Relaxed structures from a DFT study of these cases:
- an O vacancy with added F near the interface of HfSiO4 on Si(001)
- an O vacancy near the interface of HfSiO4 on Si(001)

They can include metastable forms and reference structures, such as a clean host or a free molecule. Learned potentials proposed many of the starting structures, and made any amorphous part.

A periodic cell (FH4Hf19O87Si123, charge +1), relaxed in r2SCAN:
234
Lattice="10.8885 0 0 0 10.8885 0 -1.2979 0.0441 32.6726" pbc="T T T"
O 9.25 1.444 0.134
O 1.217 3.95 0.057
O 3.6 6.827 0.059
Si 4.833 5.784 0.43
Si 5.637 10.261 0.45
Si 0.26 5.234 0.451
Si 8.107 2.516 0.622
Si 7.443 8.667 0.617
Si 10.354 0.363 0.684
Si 2.292 2.895 0.737
Si 2.56 7.937 0.719
Si 9.335 4.197 1.721
Si 6.489 1.256 1.763
Si 6.462 6.887 1.783
Si 3.85 9.542 1.849
Si 3.854 4.162 1.897
Si 9.198 9.584 1.878
Si 1.052 1.426 2.034
Si 1.113 6.739 2.055
Si 5.201 2.702 3.149
Si 7.901 5.506 3.082
Si 2.477 0.013 3.223
Si 10.569 8.188 3.216
Si 7.865 0.042 3.275
Si 10.59 2.861 3.277
Si 5.136 8.164 3.272
Si 2.516 5.442 3.379
Si 6.576 4.104 4.492
Si 3.816 1.4 4.574
Si 9.236 1.442 4.592
Si 9.204 6.834 4.564
Si 1.091 9.541 4.561
Si 6.509 9.548 4.615
Si 1.089 4.114 4.677
Si 3.835 6.842 4.688
Si 10.625 0.05 5.908
Si 7.893 2.787 5.946
Si 5.231 5.446 5.935
Si 5.155 0.038 5.958
Si 2.453 2.726 5.979
Si 10.591 5.503 5.959
Si 2.437 8.214 5.975
Si 7.872 8.186 5.962
Si 1.082 1.372 7.333
Si 6.533 1.411 7.292
Si 3.837 4.111 7.292
Si 9.25 4.131 7.333
Si 6.538 6.817 7.345
Si 1.078 6.851 7.313
Si 3.795 9.572 7.341
Si 9.263 9.573 7.273
Si 7.898 0.04 8.635
Si 2.474 5.49 8.64
Si -0.279 8.215 8.647
Si 2.435 0.03 8.712
Si -0.273 2.757 8.686
Si 5.189 2.766 8.658
Si 7.899 5.474 8.718
Si 5.16 8.193 8.693
Si 3.839 1.415 10.011
Si 9.22 1.395 10.033
Si 1.126 4.14 10.007
Si 9.27 6.869 10.031
Si 1.063 9.532 10.049
Si 6.553 9.569 10.02
Si 6.519 4.107 10.069
Si 3.801 6.826 10.07
Si 5.195 0.058 11.367
Si 7.856 2.731 11.435
Si 2.524 2.81 11.357
Si -0.239 5.507 11.355
Si 2.418 8.178 11.429
Si 7.904 8.209 11.4
Si -0.324 10.893 11.369
Si 5.184 5.48 11.451
Si 1.13 1.389 12.558
Si 9.277 4.145 12.67
Si 3.848 9.567 12.688
Si 6.479 1.381 12.847
Si 3.844 4.122 12.849
Si 1.052 6.823 12.827
Si 6.582 6.848 12.795
Si 9.199 9.575 12.81
Si 2.466 0.086 13.94
Si -0.219 2.718 13.866
Si 7.992 5.462 14.143
Si 5.183 8.241 14.095
Si 2.465 5.495 14.192
Si -0.33 8.213 14.174
Si 7.794 10.877 14.227
Si 5.185 2.766 14.289
Si 9.309 1.452 15.255
Si 1.157 9.638 15.308
Si 1.079 3.975 15.35
Si 3.651 1.382 15.505
Si 3.881 6.878 15.493
Si 6.675 4.131 15.601
Si 9.063 7.032 15.61
Si 6.395 9.533 15.692
Si -0.143 0.195 16.573
Si 8.505 3.066 16.747
Si 5.611 5.898 16.732
Si 2.62 8.458 16.696
Si -0.551 4.693 16.786
Si 2.008 2.406 16.883
O 9.98 6.322 16.879
Si 7.194 7.666 16.944
Si 4.712 10.716 16.866
O 0.863 1.273 17.365
O 3.613 9.581 17.575
H 9.966 10.297 17.563
O 1.607 7.688 17.709
O 5.29 0.737 18.12
O 8.43 2.216 18.119
H 5.209 5.506 18.103
F 0.409 4.864 18.18
O 2.371 2.942 18.366
O 7.545 7.656 18.551
Hf 0.402 6.906 19.009
Si 4.766 1.049 19.612
O 3.148 0.68 19.659
O 3.952 7.695 19.688
O 10.013 8.423 19.713
O -0.324 0.395 19.796
O 9.645 5.771 19.92
Hf 8.852 1.668 19.973
Hf 1.497 2.081 19.992
O 1.391 9.281 19.985
Hf 3.316 9.497 20.104
O 5.071 2.507 20.2
O -0.181 3.202 20.191
O 4.218 5.069 20.201
O 1.778 6.261 20.173
O 7.473 0.365 20.257
Hf 8.216 7.291 20.379
Si -0.12 9.759 20.376
Si 3.375 6.42 20.527
O 5.184 10.599 20.529
O 8.252 3.539 20.556
Si 9.629 4.324 20.754
Si 4.196 3.659 20.995
O 2.664 3.18 21.094
O 7.629 9.007 21.305
Si 6.63 10.364 21.443
O 7.027 6.217 21.636
O 1.377 0.959 21.903
O -0.419 9.775 21.962
O 9.337 1.549 22.095
O 3.527 6.814 22.068
O 3.127 9.784 22.125
O 9.938 4.747 22.291
O 9.272 7.357 22.333
O 4.877 3.92 22.48
O 5.699 9.201 22.567
O 6.907 0.551 22.654
Si 2.642 0.346 22.772
O 3.833 1.377 22.914
Si 8.035 1.626 23.129
Si 9.651 6.048 23.223
Hf 7.321 7.974 23.202
Hf -0.19 0.275 23.277
Hf 6.569 4.987 23.318
O 7.372 3.081 23.364
Hf 4.124 8.157 23.372
O 5.682 6.908 23.866
O 8.23 5.92 24.048
O 2.089 7.968 24.048
O 1.822 0.038 24.142
Hf 4.564 2.699 24.214
O 0.027 6.193 24.187
O 8.917 0.936 24.341
O 7.802 9.127 24.651
Si 1.336 6.797 24.9
O -0.251 9.926 24.922
O 5.663 1.306 25.003
O 5.634 4.371 25.143
O 2.435 5.63 25.18
O 3.967 9.237 25.174
O 3.003 3.092 25.338
Hf 1.749 9.405 25.758
Hf 8.867 10.28 25.804
Si 2.519 4.375 26.209
O 0.976 7.643 26.23
Si 5.913 1.094 26.567
Si 4.525 9.283 26.703
O 7.443 0.653 26.895
O -1.066 1.149 26.932
O 1.06 4.28 26.928
O 5.652 8.178 27.065
O 5.046 10.748 27.086
Hf 5.713 4.427 27.223
O 1.171 10.605 27.216
O 5.649 2.498 27.285
O 3.589 4.608 27.431
O 8.978 9.128 27.399
O 3.15 9.101 27.522
O 7.626 4.731 27.727
Si 0.195 0.773 27.817
O 1.129 2.01 28.377
O 5.175 6.149 28.633
Si 5.794 7.654 28.624
Hf 8.394 1.092 28.666
Hf 0.595 4.095 28.778
O 9.565 3.207 28.864
Si 8.47 8.874 28.906
O 3.538 0.844 29.05
Si 8.649 4.603 28.978
O 7.377 7.666 29.003
O -0.919 5.611 29.054
O -0.604 0.31 29.184
O 7.831 10.258 29.442
O 5.259 3.816 29.519
Si 2.308 1.694 29.563
O 1.623 5.716 29.632
O 4.9 8.573 29.584
Hf 3.674 5.047 29.7
Hf 3.345 9.787 29.687
O 7.166 2.071 29.774
O -1.089 8.508 29.823
O 2.406 3.307 29.877
O 1.614 8.775 29.926
O 7.727 4.549 30.319
Si 6.549 3.401 30.419
Hf 0.186 7.022 30.399
O 1.577 0.664 30.591
Hf 0.187 10.103 30.74
O 3.98 5.388 31.583
O 3.852 10.276 31.57
O -0.943 6.106 31.717
H 6.569 8.313 31.918
O 6.109 3.197 31.952
O -1.047 10.803 32.038
O 0.404 8.435 32.059
H 1.7 2.236 32.319

A periodic cell (FH4Hf19O87Si123, charge +1), relaxed in HSE06:
234
Lattice="10.8885 0 0 0 10.8885 0 -1.2979 0.0441 32.6726" pbc="T T T"
O 1.179 3.93 0.084
O 3.576 6.808 0.084
O 9.228 1.418 0.151
Si 0.238 5.222 0.467
Si 4.809 5.768 0.452
Si 5.619 10.246 0.485
Si 8.093 2.495 0.63
Si 7.411 8.645 0.648
Si 10.332 0.34 0.7
Si 2.542 7.92 0.739
Si 2.256 2.879 0.757
Si 9.312 4.176 1.733
Si 6.472 1.238 1.775
Si 6.433 6.864 1.807
Si 3.825 4.14 1.907
Si 3.831 9.519 1.872
Si 9.173 9.562 1.892
Si 1.023 1.404 2.052
Si 1.089 6.721 2.068
Si 7.87 5.475 3.089
Si 5.171 2.675 3.151
Si 10.538 8.161 3.225
Si 2.447 10.873 3.233
Si 7.839 0.016 3.283
Si 10.558 2.837 3.289
Si 5.107 8.136 3.289
Si 2.487 5.416 3.386
Si 6.544 4.071 4.492
Si 3.788 1.37 4.574
Si 9.207 1.412 4.598
Si 9.173 6.801 4.564
Si 1.061 9.51 4.565
Si 6.483 9.519 4.619
Si 1.061 4.087 4.68
Si 3.804 6.811 4.697
Si 10.593 0.015 5.906
Si 7.854 2.751 5.944
Si 5.198 5.408 5.932
Si 2.421 2.692 5.973
Si 10.556 5.47 5.953
Si 7.843 8.15 5.958
Si 2.401 8.18 5.975
Si 5.123 10.893 5.952
Si 1.051 1.334 7.322
Si 6.496 1.372 7.287
Si 3.802 4.074 7.284
Si 9.216 4.091 7.319
Si 1.036 6.818 7.305
Si 6.509 6.776 7.333
Si 3.764 9.537 7.33
Si 9.232 9.533 7.265
Si 5.147 2.723 8.647
Si 2.426 5.447 8.618
Si -0.315 8.178 8.644
Si 7.861 10.881 8.619
Si -0.313 2.712 8.663
Si 7.866 5.428 8.7
Si 5.127 8.15 8.669
Si 2.402 10.879 8.697
Si 9.188 1.343 10.008
Si 3.796 1.372 10.001
Si 1.079 4.09 9.981
Si 6.486 4.06 10.044
Si 3.756 6.786 10.028
Si 9.233 6.82 10.014
Si 1.034 9.497 10.036
Si 6.519 9.519 9.999
Si 2.461 2.759 11.336
Si -0.279 5.453 11.333
Si 5.16 10.894 11.339
Si 7.818 2.668 11.4
Si 5.128 5.434 11.391
Si 2.396 8.138 11.399
Si 7.861 8.151 11.377
Si -0.357 10.853 11.353
Si 1.072 1.355 12.57
Si 9.221 4.088 12.633
Si 6.498 6.793 12.741
Si 3.814 9.528 12.671
Si 6.45 1.314 12.813
Si 3.799 4.077 12.787
Si 1.041 6.768 12.778
Si 9.178 9.511 12.77
Si 2.427 0.037 13.924
Si -0.283 2.694 13.88
Si 7.855 5.368 14.048
Si 2.452 5.451 14.148
Si -0.345 8.14 14.111
Si 5.152 8.203 14.081
Si 5.114 2.7 14.204
Si 7.776 10.798 14.182
Si 9.258 1.371 15.242
Si 1.057 3.968 15.328
Si 1.131 9.561 15.277
Si 3.637 1.33 15.476
Si 6.556 4.029 15.535
Si 3.852 6.845 15.48
Si 9.087 6.826 15.455
Si 6.439 9.435 15.675
Si -0.584 5.129 16.438
Si -0.151 0.14 16.525
Si 8.263 2.853 16.738
Si 5.597 5.839 16.678
Si 2.642 8.469 16.694
Si 1.978 2.392 16.832
Si 4.769 10.687 16.833
Si 7.285 7.515 16.891
O 9.284 4.095 17.142
O 0.862 1.234 17.264
O 3.659 9.579 17.537
H 10.002 10.273 17.571
F 0.257 5.709 17.79
O 1.692 7.844 17.846
O 5.306 0.721 18.099
O 8.158 1.998 18.094
H 5.196 5.47 18.056
O 2.313 2.943 18.319
O 7.619 7.547 18.502
Hf 0.589 7.187 19.292
Si 4.812 1.058 19.589
O 3.184 0.703 19.654
O -0.268 0.477 19.807
O 4.055 7.769 19.837
O 9.959 8.575 19.761
Hf 8.857 1.735 19.933
Hf 1.545 2.151 19.998
O 9.808 5.91 19.959
O -0.1 3.297 20.133
O 1.353 9.213 20.113
Hf 3.329 9.547 20.133
O 5.121 2.518 20.172
O 4.348 5.107 20.229
O 7.518 0.42 20.318
O 1.932 6.294 20.312
O 8.345 3.647 20.424
Hf 8.247 7.324 20.363
Si -0.143 9.863 20.438
O 5.221 10.623 20.53
Si 3.527 6.446 20.637
Si 9.721 4.416 20.695
Si 4.286 3.681 20.993
O 2.747 3.234 21.069
O 7.629 9.026 21.29
Si 6.665 10.404 21.472
O 7.077 6.263 21.658
O 1.423 1.008 21.908
O -0.442 9.886 22.013
O 9.361 1.64 22.084
O 3.166 9.831 22.135
O 3.686 6.777 22.184
O 9.97 4.776 22.261
O 9.326 7.395 22.324
O 4.949 3.927 22.484
O 5.749 9.259 22.604
O 6.954 0.588 22.687
Si 2.68 0.396 22.783
O 3.866 1.425 22.925
Si 8.074 1.685 23.125
Si 9.701 6.075 23.198
Hf 7.393 8.018 23.203
Hf -0.154 0.385 23.311
Hf 6.612 5.041 23.342
O 7.409 3.135 23.358
Hf 4.207 8.207 23.426
O 5.775 6.975 23.92
O 8.295 5.952 24.041
O 1.859 0.093 24.148
O 0.095 6.22 24.137
O 2.152 8.006 24.057
Hf 4.595 2.744 24.231
O 8.962 1.017 24.346
O 7.879 9.175 24.642
Si 1.372 6.84 24.889
O -0.216 10.022 24.935
O 5.665 1.336 25.026
O 5.663 4.409 25.152
O 2.456 5.678 25.22
O 3.991 9.289 25.206
O 3.024 3.146 25.337
Hf 1.765 9.453 25.76
Hf 8.893 10.34 25.815
Si 2.535 4.41 26.227
O 0.967 7.697 26.195
Si 5.925 1.129 26.585
Si 4.532 9.326 26.74
O 7.459 0.698 26.903
O 1.082 4.292 26.945
O -1.052 1.181 26.963
O 5.644 8.206 27.086
O 5.072 10.782 27.121
Hf 5.727 4.461 27.246
O 1.181 10.641 27.224
O 5.656 2.535 27.29
O 3.604 4.634 27.449
O 8.987 9.18 27.407
O 3.15 9.146 27.537
Si 0.207 0.792 27.844
O 7.639 4.748 27.751
O 1.136 2.027 28.408
Si 5.794 7.681 28.641
Hf 8.408 1.113 28.685
O 5.182 6.175 28.652
Hf 0.602 4.109 28.791
O 9.572 3.219 28.885
Si 8.479 8.903 28.909
Si 8.656 4.609 29.001
O 7.379 7.703 29.002
O 3.541 0.862 29.091
O -0.913 5.613 29.075
O -0.592 0.323 29.202
O 5.273 3.846 29.533
O 7.847 10.28 29.457
Si 2.309 1.708 29.595
O 1.621 5.725 29.65
O 4.898 8.594 29.598
Hf 3.677 5.059 29.724
Hf 3.344 9.807 29.724
O 7.169 2.091 29.773
O -1.083 8.517 29.826
O 2.409 3.321 29.897
O 1.614 8.794 29.951
O 7.734 4.554 30.34
Si 6.554 3.411 30.433
Hf 0.177 7.024 30.425
O 1.577 0.671 30.611
Hf 0.184 10.106 30.761
O 3.965 5.385 31.607
O 3.842 10.272 31.605
O -0.944 6.098 31.736
H 6.53 8.291 31.949
O 6.111 3.186 31.958
O 0.4 8.428 32.072
O -1.056 10.786 32.062
H 1.653 2.223 32.331

A periodic cell (FH4Hf19O87Si123, net moment 1 μB), relaxed in HSE06:
234
Lattice="10.8885 0 0 0 10.8885 0 -1.2979 0.0441 32.6726" pbc="T T T"
O 1.188 3.936 0.101
O 3.581 6.812 0.093
O 9.24 1.422 0.163
Si 0.243 5.226 0.485
Si 4.813 5.772 0.464
Si 5.623 10.248 0.494
Si 8.103 2.497 0.644
Si 10.341 0.342 0.715
Si 2.546 7.924 0.75
Si 7.418 8.65 0.667
Si 2.264 2.885 0.778
Si 6.479 1.242 1.79
Si 9.318 4.18 1.752
Si 6.438 6.868 1.823
Si 3.833 4.147 1.927
Si 3.836 9.523 1.885
Si 9.18 9.569 1.912
Si 1.03 1.407 2.07
Si 1.095 6.728 2.084
Si 7.877 5.481 3.111
Si 5.18 2.681 3.172
Si 10.546 8.168 3.248
Si 7.845 0.023 3.304
Si 10.566 2.841 3.31
Si 5.113 8.142 3.308
Si 2.455 10.878 3.254
Si 2.495 5.425 3.406
Si 6.552 4.077 4.518
Si 3.797 1.376 4.597
Si 9.213 1.419 4.623
Si 9.18 6.808 4.588
Si 1.069 9.517 4.591
Si 6.49 9.525 4.641
Si 1.069 4.093 4.703
Si 3.811 6.818 4.721
Si 10.601 0.023 5.933
Si 5.132 0.012 5.979
Si 2.43 2.699 5.999
Si 7.864 2.758 5.972
Si 5.206 5.416 5.959
Si 10.565 5.477 5.979
Si 2.41 8.188 6.003
Si 7.851 8.157 5.984
Si 6.505 1.379 7.316
Si 3.811 4.081 7.313
Si 9.226 4.1 7.349
Si 1.045 6.824 7.335
Si 9.24 9.541 7.295
Si 1.06 1.343 7.351
Si 6.518 6.784 7.363
Si 3.774 9.546 7.36
Si 2.435 5.455 8.649
Si 7.87 10.889 8.65
Si -0.303 2.722 8.694
Si 5.157 2.732 8.677
Si 7.877 5.438 8.731
Si -0.306 8.186 8.673
Si 5.137 8.159 8.7
Si 2.412 10.888 8.727
Si 3.808 1.381 10.033
Si 9.198 1.354 10.038
Si 1.089 4.1 10.014
Si 9.242 6.831 10.046
Si 6.529 9.526 10.034
Si 6.497 4.069 10.075
Si 3.766 6.794 10.059
Si 1.045 9.505 10.065
Si 7.831 2.68 11.427
Si 2.472 2.768 11.361
Si 5.141 5.446 11.417
Si -0.269 5.465 11.359
Si 2.407 8.148 11.425
Si 7.871 8.16 11.407
Si -0.346 10.863 11.376
Si 5.17 10.903 11.366
Si 1.084 1.363 12.59
Si 9.233 4.101 12.659
Si 3.822 9.539 12.699
Si 6.463 1.323 12.839
Si 3.812 4.086 12.81
Si 1.05 6.781 12.806
Si 6.508 6.806 12.772
Si 9.191 9.524 12.797
Si 2.435 0.048 13.929
Si -0.266 2.707 13.875
Si 7.868 5.381 14.05
Si -0.332 8.156 14.131
Si 5.166 8.221 14.083
Si 5.125 2.707 14.216
Si 2.466 5.463 14.157
Si 7.791 10.81 14.2
Si 9.28 1.393 15.245
Si 1.074 3.97 15.325
Si 1.146 9.586 15.299
Si 3.638 1.337 15.482
Si 6.576 4.04 15.534
Si 9.091 6.838 15.458
Si 3.868 6.866 15.479
Si 6.45 9.437 15.682
Si -0.577 5.133 16.404
Si -0.132 0.173 16.535
Si 8.28 2.874 16.722
Si 5.608 5.848 16.661
Si 2.666 8.484 16.689
Si 1.992 2.409 16.822
Si 4.785 10.698 16.821
Si 7.288 7.52 16.87
O 9.306 4.105 17.149
O 0.877 1.258 17.314
O 3.679 9.591 17.576
H 10.008 10.301 17.569
F 0.271 5.736 17.764
O 1.748 7.856 17.874
H 5.197 5.474 18.036
O 5.323 0.74 18.088
O 8.155 2.021 18.085
O 2.339 2.98 18.307
O 7.618 7.555 18.493
Hf 0.592 7.185 19.268
O 3.188 0.721 19.636
Si 4.818 1.064 19.574
O -0.282 0.478 19.8
O 9.96 8.57 19.751
Hf 8.851 1.745 19.909
Hf 1.541 2.148 19.941
O 9.806 5.909 19.947
O 4.07 7.76 19.886
Hf 3.324 9.543 20.032
O -0.107 3.294 20.115
O 1.349 9.229 20.096
O 5.127 2.517 20.176
O 4.331 5.1 20.227
O 7.517 0.426 20.305
O 1.919 6.303 20.321
Hf 8.246 7.325 20.337
O 8.34 3.652 20.428
Si -0.148 9.865 20.423
O 5.219 10.617 20.504
Si 9.722 4.417 20.682
Si 3.513 6.434 20.656
Si 4.269 3.67 20.982
O 2.734 3.215 21.052
O 7.625 9.027 21.273
Si 6.659 10.404 21.449
O 7.072 6.264 21.651
O 1.414 1.001 21.883
O -0.453 9.883 22
O 9.36 1.642 22.079
O 3.17 9.82 22.077
O 9.977 4.777 22.249
O 3.671 6.728 22.212
O 9.318 7.395 22.322
O 4.933 3.921 22.477
O 5.749 9.262 22.591
Si 2.677 0.374 22.736
O 6.948 0.585 22.672
O 3.857 1.408 22.918
Si 8.066 1.685 23.111
Si 9.694 6.072 23.188
Hf 7.385 8.02 23.183
Hf -0.156 0.389 23.282
O 7.393 3.132 23.346
Hf 6.601 5.047 23.319
Hf 4.191 8.213 23.386
O 5.768 6.98 23.901
O 8.289 5.936 24.031
O 2.138 8.007 24.039
O 1.862 0.065 24.109
O 0.085 6.215 24.135
Hf 4.588 2.735 24.21
O 8.952 1.014 24.336
O 7.883 9.163 24.638
Si 1.364 6.842 24.878
O -0.216 10.032 24.925
O 5.669 1.343 25.02
O 5.658 4.406 25.15
O 2.448 5.682 25.221
O 3.987 9.269 25.194
O 3.024 3.15 25.329
Hf 1.759 9.457 25.733
Hf 8.891 10.34 25.797
Si 2.537 4.412 26.222
O 0.962 7.704 26.182
Si 5.925 1.128 26.578
Si 4.526 9.318 26.728
O 7.457 0.693 26.902
O 1.088 4.288 26.949
O -1.052 1.185 26.963
O 5.642 8.203 27.082
O 5.067 10.778 27.102
Hf 5.727 4.455 27.229
O 1.194 10.658 27.199
O 5.657 2.529 27.294
O 3.608 4.633 27.445
O 8.993 9.188 27.403
O 3.151 9.144 27.535
O 7.64 4.741 27.748
Si 0.212 0.791 27.836
O 1.135 2.026 28.414
Si 5.798 7.677 28.635
Hf 8.412 1.108 28.678
O 5.189 6.169 28.65
Hf 0.605 4.109 28.794
O 9.575 3.216 28.885
Si 8.487 8.902 28.903
Si 8.656 4.605 28.999
O 7.384 7.703 28.991
O 3.537 0.858 29.098
O -0.913 5.61 29.078
O -0.585 0.311 29.193
O 5.271 3.838 29.547
O 7.853 10.277 29.457
Si 2.307 1.706 29.602
O 4.904 8.588 29.598
Hf 3.685 5.056 29.729
O 1.622 5.725 29.656
Hf 3.351 9.801 29.727
O 7.176 2.088 29.772
O -1.081 8.512 29.827
O 2.411 3.321 29.899
O 1.618 8.799 29.953
O 7.736 4.551 30.338
Si 6.559 3.405 30.438
Hf 0.178 7.021 30.436
O 1.571 0.679 30.624
Hf 0.185 10.108 30.767
O 3.965 5.389 31.612
O 3.848 10.268 31.609
O -0.94 6.095 31.747
O 6.124 3.181 31.965
H 6.538 8.296 31.967
O 0.406 8.428 32.076
O -1.052 10.787 32.07
H 1.662 2.233 32.349

A periodic cell (FH4Hf19O88Si123, charge -1), relaxed in r2SCAN:
235
Lattice="10.8885 0 0 0 10.8885 0 -1.2979 0.0441 32.6726" pbc="T T T"
O 9.312 1.419 0.124
O 1.227 3.957 0.061
O 3.664 6.838 0.139
Si 0.274 5.253 0.414
Si 4.858 5.756 0.449
Si 5.617 10.282 0.399
Si 8.166 2.503 0.6
Si 7.434 8.683 0.601
Si 2.283 2.885 0.737
Si 2.572 7.943 0.689
Si 10.393 0.356 0.774
Si 6.511 1.257 1.732
Si 9.363 4.197 1.718
Si 6.483 6.887 1.779
Si 3.847 9.559 1.827
Si 3.853 4.146 1.901
Si 9.173 9.589 1.905
Si 1.117 6.754 2.03
Si 1.053 1.469 2.102
Si 5.217 2.693 3.136
Si 7.917 5.504 3.075
Si 2.487 0.02 3.229
Si 10.568 8.186 3.21
Si 7.847 0.048 3.285
Si 10.589 2.896 3.319
Si 5.135 8.173 3.252
Si 2.508 5.447 3.364
Si 6.58 4.104 4.484
Si 3.832 1.399 4.574
Si 9.231 1.447 4.599
Si 9.212 6.83 4.562
Si 1.093 9.542 4.558
Si 6.499 9.548 4.618
Si 1.097 4.14 4.701
Si 3.834 6.846 4.673
Si 10.624 0.049 5.908
Si 5.228 5.446 5.925
Si 5.155 0.037 5.966
Si 2.463 2.728 5.976
Si 7.885 2.787 5.953
Si 10.589 5.515 5.974
Si 2.435 8.211 5.974
Si 7.875 8.183 5.954
Si 1.088 1.371 7.328
Si 6.529 1.408 7.302
Si 3.838 4.112 7.294
Si 9.25 4.13 7.334
Si 6.541 6.813 7.337
Si 1.069 6.86 7.325
Si 3.795 9.571 7.341
Si 9.262 9.567 7.273
Si 7.895 0.028 8.637
Si 2.455 5.48 8.636
Si 2.439 0.029 8.714
Si -0.274 2.751 8.68
Si 5.182 2.762 8.667
Si 7.899 5.472 8.717
Si -0.282 8.223 8.668
Si 5.162 8.188 8.684
Si 3.833 1.411 10.03
Si 9.227 1.38 10.023
Si 1.117 4.123 10.016
Si 3.783 6.826 10.04
Si 9.264 6.863 10.043
Si 6.552 9.558 10.028
Si 6.521 4.104 10.066
Si 1.072 9.541 10.061
Si -0.309 0.018 11.38
Si 5.194 0.044 11.38
Si 7.86 2.708 11.416
Si 2.503 2.79 11.384
Si -0.243 5.495 11.366
Si 5.149 5.479 11.407
Si 2.43 8.174 11.429
Si 7.895 8.198 11.42
Si 1.112 1.391 12.633
Si 9.259 4.121 12.662
Si 3.841 9.565 12.717
Si 6.497 1.362 12.844
Si 3.84 4.129 12.829
Si 1.079 6.809 12.821
Si 6.503 6.836 12.765
Si 9.24 9.566 12.799
Si -0.22 2.765 13.936
Si 2.449 0.049 14.003
Si 7.861 5.402 14.042
Si 5.177 8.251 14.142
Si 5.163 2.752 14.243
Si 2.476 5.479 14.207
Si -0.314 8.177 14.159
Si 7.857 10.871 14.209
Si 9.324 1.454 15.297
Si 1.066 4.042 15.431
Si 9.095 6.825 15.426
Si 1.158 9.566 15.394
Si 3.676 1.385 15.506
Si 6.618 4.074 15.585
Si 3.864 6.877 15.552
Si 6.535 9.498 15.684
Si -0.126 0.19 16.603
Si -0.49 5.314 16.588
Si 5.635 5.882 16.713
Si 8.376 2.965 16.816
Si 2.739 8.534 16.822
Si 4.908 10.791 16.818
Si 2.02 2.441 16.898
Si 7.337 7.547 16.89
O 9.372 4.213 17.254
O 0.906 1.266 17.359
O 3.86 9.64 17.505
H 9.988 10.331 17.624
O 0.32 6.213 17.665
O 5.369 0.814 18.105
O 8.24 2.036 18.117
H 5.261 5.527 18.104
O 2.062 8.232 18.279
O 2.381 2.967 18.381
O 7.654 7.534 18.497
Hf 0.584 7.18 19.323
O 3.16 0.632 19.613
Si 4.793 0.988 19.604
O 9.919 8.567 19.809
O -0.3 0.439 19.857
Hf 3.203 9.409 19.91
Hf 8.854 1.706 19.992
Hf 1.525 2.086 20.013
O 9.827 5.877 20.002
O 4.168 7.718 20.032
O 5.1 2.436 20.221
O -0.104 3.252 20.152
O 4.351 5.032 20.225
O 7.518 0.373 20.308
O 1.963 6.241 20.289
O 8.332 3.631 20.445
Hf 8.25 7.276 20.376
O 1.276 9.196 20.363
O 5.213 10.524 20.464
Si -0.218 9.841 20.561
Si 9.722 4.381 20.719
Si 3.536 6.361 20.698
Si 4.26 3.614 21.002
O 2.717 3.174 21.097
O 7.604 8.973 21.273
Si 6.627 10.346 21.449
O 7.062 6.201 21.648
O 1.403 0.946 21.89
O 3.194 9.743 22.026
O 9.338 1.654 22.131
O -0.599 9.925 22.12
O 9.968 4.719 22.291
O 3.639 6.571 22.274
O 9.308 7.346 22.343
O 4.924 3.872 22.487
O 5.737 9.223 22.599
Si 2.68 0.271 22.701
O 6.915 0.551 22.659
O 3.842 1.337 22.904
Si 8.03 1.633 23.155
Si 9.673 6.021 23.22
Hf 7.35 7.976 23.193
Hf 6.569 5.005 23.346
Hf 4.145 8.165 23.329
Hf -0.16 0.41 23.405
O 7.355 3.085 23.389
O 5.74 6.935 23.892
O 2.086 7.981 23.981
O 8.263 5.886 24.053
O 1.882 10.823 24.073
Hf 4.563 2.675 24.194
O 0.063 6.162 24.169
O 8.9 0.941 24.378
O 7.836 9.099 24.65
Si 1.366 6.805 24.854
O 5.656 1.306 25.007
O -0.225 10.007 25.003
O 2.499 5.67 25.144
O 5.615 4.373 25.155
O 3.997 9.162 25.166
O 3.029 3.127 25.339
F 0.592 1.952 25.52
Hf 1.788 9.397 25.714
Hf 8.843 10.226 25.869
Si 2.53 4.423 26.179
O 0.996 7.641 26.187
Si 5.941 1.075 26.564
Si 4.527 9.263 26.705
O 7.457 0.613 26.854
O 1.053 4.409 26.875
Si 0.461 1.21 26.951
O 1.384 10.833 27.016
O 9.799 0.95 27.069
O 5.63 8.154 27.113
O 5.046 10.733 27.058
Hf 5.677 4.418 27.215
O 5.709 2.49 27.292
O 3.571 4.617 27.433
O 8.917 8.98 27.394
O 3.129 9.105 27.497
O 7.557 4.873 27.681
O 1.05 2.124 28.193
Hf 8.432 1.104 28.72
O 9.518 3.351 28.723
Hf 0.537 4.197 28.714
O 5.082 6.168 28.701
Si 5.713 7.668 28.689
O 3.477 0.912 28.885
Si 8.599 4.723 28.911
Si 8.37 8.865 28.905
O -0.971 5.736 29.001
O 7.29 7.647 29.098
O 7.672 10.245 29.319
Si 2.21 1.722 29.382
O 5.225 3.812 29.541
O 1.591 5.776 29.624
O 4.796 8.622 29.595
Hf 3.245 9.878 29.619
O -0.87 0.583 29.657
Hf 3.626 5.035 29.702
O 7.186 2.114 29.815
O 2.298 3.322 29.793
O 1.511 8.86 29.814
O 9.698 8.581 29.865
O 7.694 4.625 30.266
Hf 0.143 7.109 30.343
Si 6.553 3.442 30.41
O 1.607 0.667 30.452
Hf 0.102 10.209 30.699
O 3.814 10.336 31.534
O 3.949 5.338 31.601
O -0.947 6.105 31.68
H 6.598 8.318 31.919
O 6.169 3.248 31.969
O 0.474 8.375 31.996
H 1.661 2.185 32.322
O -0.837 10.654 32.341
